DFT results

formula  space group  experiment  method  ΔH$_{f}$ [eV/atom]
CsNp$_{2}$O$_{7}$  #4  -  r2SCAN meta-GGA  -2.73
Na$_{2}$CdSiS$_{4}$  #31  -  r2SCAN meta-GGA  -1.06
MnOF$_{2}$·2H$_{2}$O  #12  -  r2SCAN+rVV10  -1.60
orthorhombic tungsten monoboride  -  WB (α, tetragonal Bg α-MoB-type, I41/amd): formation enthalpy = -63 kJ/mol (298 K)  r2SCAN meta-GGA  -0.36
LaAuSn  P63mc  -  r2SCAN+rVV10  -0.96
Li$_{5}$Cr$_{2}$H$_{13}$  #12  -  r2SCAN meta-GGA  -0.23
MnU$_{2}$O$_{2}$Te$_{2}$  #115  -  r2SCAN meta-GGA  -2.08
CrLaO4Cl  C2/m, no. 12  -  r2SCAN meta-GGA  -2.57
MgIr$_{3}$B  #221  -  r2SCAN meta-GGA  -0.30
sodium vanadyl phosphate (NaVO(PO$_{4}$))  #67  -  r2SCAN meta-GGA  -2.52
Mg2Ru5Sn3  P4/mmm  -  r2SCAN meta-GGA  -0.05
Be$_{2}$(BO$_{3}$)(HF$_{2}$)  #155  -  HSE06 hybrid DFT  -2.62
vacancy-ordered double perovskite Rb2TeI6  P4/mnc  -  r2SCAN meta-GGA  -0.89
Ag$_{2}$SnTe$_{2}$  #129  -  HSEsol  -0.18
MnGeO$_{4}$  #109  -  r2SCAN+U+rVV10  -1.89
SnO2  Cmmm  SnO2 (tetragonal, P42/mnm): formation enthalpy = -577.6 kJ/mol, or -1.995 eV/atom (298.15 K)  HSE06 hybrid DFT  -1.44
RbLuW$_{2}$O$_{8}$  #148  -  HSE06 hybrid DFT  -2.52
3R-niobium disulfide  -  NbS2 (phase not stated): formation enthalpy = -356 kJ/mol (298.15 K)  optB86b-vdW  -1.13
L21 ScPd$_{2}$In  -  -  DFT (PBE)  -0.82
LiPbF3  R3c  -  r2SCAN+rVV10  -2.83
NaLiGeO$_{3}$  #12  -  HSE06 hybrid DFT  -1.88
chalcopyrite zinc germanium phosphide  -  formation enthalpy = -96.7 kJ/mol, or -0.251 eV/atom  HSEsol  -0.27
Al(SO4)F  Pnna  -  HSE06 hybrid DFT  -2.29
sodium silicide (NaSi)  #218  -  r2SCAN meta-GGA  -0.07